With r2SCAN+U+rVV10, with HSE06's ε∞, we obtain for monoclinic Gd2Mo3O12 a highest zone-centre vibrational frequency including the LO shift of 965 1/cm and a total width of the hyperbolic bands of 471 1/cm.

With r2SCAN+U, with HSE06's ε∞, we obtain for magnesium nickel oxide (MgNi9O10) in P-1, triclinic a highest zone-centre vibrational frequency including the LO shift of 607 1/cm and a birefringence in the static limit of 0.11.

Calculations on CuV2O6 in P-1 with r2SCAN, with HSE06's ε∞ yield a highest zone-centre vibrational frequency including the LO shift of 1017 1/cm and a highest principal index of refraction of 2.18.

With r2SCAN, with HSE06's ε∞, we obtain for Sr3Cu2O4Cl2 in I4/mmm a highest zone-centre vibrational frequency including the LO shift of 597 1/cm.

Calculations on barium chromium fluoride (BaCrF5) in P212121, orthorhombic with r2SCAN, with HSE06's ε∞ yield a highest zone-centre vibrational frequency including the LO shift of 637 1/cm.

Calculations on RbO3 in P21/c with r2SCAN, with HSE06's ε∞ yield a highest zone-centre vibrational frequency including the LO shift of 1087 1/cm.

Calculations on MnCN2 in R-3m, rhombohedral with r2SCAN, with HSE06's ε∞ yield a highest zone-centre vibrational frequency including the LO shift of 2230 1/cm and a birefringence in the static limit of 0.87.

Calculations on mcbirneyite (Cu3V2O8) with r2SCAN+U, with HSE06's ε∞ yield a highest zone-centre vibrational frequency including the LO shift of 985 1/cm.